Formula	Space group	Case	Functional	Remark	Result
Ba6Ag2N	P21/c	(010) surface, ending in Ba over Ag and, on the other side, ending in Ba over Ba	DFT-r2SCAN	-	mean surface energy 0.39 J/m²; mean tensile surface stress averaged over directions 0.3 N/m
C20H44Li2N4	P-1	N vacancy	DFT-HSE06	further charges may be stable	transition level above valence band (+1/-1) 2.86 eV; transition level below conduction band (+1/-1) 1.48 eV